Simulation summary

Compound & System & Functional & Remark & Molecular ΔE$_{ads}$ (negative for binding) [eV] \\
\hline
a-SiO$_2$ (4.1 OH/nm²) & trichloro(cyclopentadienyl)hafnium adsorbed on a full inhibitor layer of bis(dimethylamino)dimethylsilane (bound by SiMe2(NMe2)2 + H* → SiC4H12N* + C2H7N; 2.1 per nm²), 1.45 nm² periodic slab model & r²SCAN+rVV10 & not checked against measurements; one patch of a glass that a learned potential made; the slab has a lower form & -0.77 \\
clean molybdenum (110) surface & Si(NCO)4 adsorbed, 1.12 nm² periodic slab model & rev-vdW-DF2//r²SCAN+rVV10 & this method missed its lab check on desorption & -4.67 \\
a-Si$_3$N$_4$ slab terminated by NH$_2$ (4.3 nm⁻²) and NH (4.3 nm⁻²) & (cyclopentadienyl)trimethoxohafnium adsorbed on a full inhibitor layer of acetic acid (bound by AcOH + NH2* → C2H3O2* + NH3; 4.3 per nm²), less one molecule per cell,, 1.16 nm² periodic slab model & r²SCAN+rVV10 & not checked against measurements; one patch of a glass that a learned potential made; the slab has a lower form & -1.01 \\
bare W(110) & MoCl5 adsorbed on a full inhibitor layer of butanethiol (bound by BuSH → C4H9* + S* + ½ H2; 2.7 per nm²), less one molecule per cell,, 1.48 nm² cell & optB88-vdW//r²SCAN+rVV10 & not checked against measurements & -5.14 \\